According to HSE06, P substituting for As (next to 2 Ga and 2 In) in In2GaAlAs4 in P-4m2 (1 in 16) has a theoretical widest DOS gap near the Fermi level EF of 1.096 eV and a theoretical HOMO-LUMO gap of 1.096 eV. At the HSE06 level, H_i⁰ in RbMgIrCl6 in #149 (simulation box of 27 atoms) shows a theoretical widest DOS gap near the Fermi level EF of 1.821 eV, a theoretical HOMO-LUMO gap of 1.599 eV, a total magnetic moment per cell of 1 μ_B and a maximum site-projected spin moment of 0.669 μ_B.